DFT results

WCoPt in Imm2 | r2SCAN+SOC | density of electronic states g(E) within roughly 0.2 eV on either side of the Fermi level: 0.739 states/eV per atom
tetragonal HfNi4Al3 in P4/mmm | PET-OMat-S (machine-learned potential) | Voigt–Reuss–Hill shear modulus: 57.33 GPa | Hill Young's modulus EH: 153.3 GPa | single-crystal elastic constant C11: 255.3 GPa | single-crystal elastic constant C12: 72.05 GPa | single-crystal elastic constant C13: 140.3 GPa | single-crystal elastic constant C33: 195.6 GPa
tetragonal NiCu2 in I4/mmm, ε_[110] = -0.8%, uniaxial | MEAM (force field) | lowest q = 0 optical phonon frequency ν_opt (minus sign if imaginary): 137.0 cm^-1
MgZn5S2Se2Te2 in C2 | HSE06 | Γ-point frequency of the computational cell's topmost phonon branch: 323.2 cm^-1 | Mg3SSeTe–Zn3SSeTe mixing energy (Imm2 endmembers as reference): -8.496 meV/atom
cubic CsRbTe in F-43m | r²SCAN | harmonic mean of the directional hole effective masses: 2.245 m₀
TaRu5 in P4/mmm, on the lattice of TaCu5 | HSEsol+SOC | calculated E_gap: 0.00 eV
CdAl4Sb4S in R3m | HISS | electron effective mass m*: 0.20 m₀
cubic FrCsPb2F6 in Fm-3m, under biaxial strain of -2.4% in the (111) plane, other dimensions fixed | r²SCAN | strain energy Es: 8.635 meV/atom | average in-plane stress (tensile positive): -2.679 GPa